First-principles data

Hg2VO3(PO4) in Cm by DFT-r2SCAN => energy offset between the first and second valence bands 0.56 eV
RbBeBr3 in C2/m by r²SCAN+rVV10 => Be NQCC (absolute value) 0.256 MHz, maximum beryllium nuclear quadrupole resonance (NQR) frequency 0.143 MHz